The etch step (*Ge)(*GeF)(*Si)SiF + H(g) → (*GeF)(*Si)SiHF + *Ge• (H• breaking the Si-Ge back bond, from the Si side) on F-terminated Si0.5Ge0.5(100)-(2×1) with one F per dimer atom (at a site with one Si that starts bonded to F at 1.59, Si at 2.35, Ge at 2.39 and Ge at 2.47 Å, whose 2.39 Å bond breaks, 1.22 nm² cell) was studied in r2SCAN+rVV10 (remark: one random arrangement of the alloy), where its change in the cell's outward dipole (with the products adsorbed, from the surface before the step) equals 0.05 e Å. Within r2SCAN+rVV10, the etch step (*Ge)3Ge(NH2) + H2O(g) → (*Ge)2Ge(NH2)(OH) + *GeH (H2O breaking the Ge-Ge back bond) on Ge(111) with a monolayer of H (one on each outermost Ge atom) (1.25 nm² surface cell) is found to have a change in the cell's outward dipole (at the transition state, from the surface before the step) of 0.08 e Å, a Hirshfeld charge of the reacting O atom (at the transition state) of -0.20 e, a Hirshfeld charge of the reacting H atom (at the transition state) of 0.01 e and a change in the cell's outward dipole (with the products adsorbed, from the surface before the step) of 0.01 e Å. The reaction O-AlCl(OH)* + H2O → O-Al(OH)2* + HCl (co-reactant's ligand exchange; following O-H* + AlCl3 → O-AlCl2* + HCl and then O-AlCl2* + H2O → O-AlCl(OH)* + HCl; the grafted Al is bonded to one O and one OH of the surface) on α-cristobalite SiO2(101) with a single-silanol density of 4.9 nm⁻² (1.63 nm² supercell) was studied in r2SCAN+rVV10, where its change in the cell's outward dipole (after the step, with any gaseous product gone, from the surface before the step) equals 0.30 e Å. Within r2SCAN+rVV10, the reaction O-H* + SiI4 → O-SiI3* + HI (first ligand exchange) on hydroxylated monoclinic HfO2(-111), with 2.3 terminal OH and 2.3 bridging OH per nm² (1.31 nm² supercell) (remark: the reference surface relaxed to a lower form; the surface rearranged as it relaxed) is found to have a change in the cell's outward dipole (after the step, with any gaseous product gone, from the surface before the step) of -0.17 e Å.